DFT-PBEsol predicts that the (001) tetragonal Pt2Ni surface (space group I41/amd, no. 141) (17.1 Å slab) has a surface energy σ of 2.57 J/m^2. DFT-r2SCAN predicts that cubic Pt4Se3S (space group Pm-3m, no. 221) (remark: doubtful: the cell and its end members may not have kept one structure) has an E_mix (ref. PtS and PtSe, both Fm-3m) of 23.11 meV/atom. DFT-PBEsol predicts that trigonal Y3Pd2Zn (space group P-3m1, no. 164) has a heat of formation of -0.69 eV/atom. DFT-HSE06 predicts that a neutral Ta-on-Hf antisite in HfTa2Nb2 (space group R-3m) (35-atom cell) has a D(E) averaged from about 0.4 eV below to about 0.4 eV above EF of 1.091 states/eV per atom.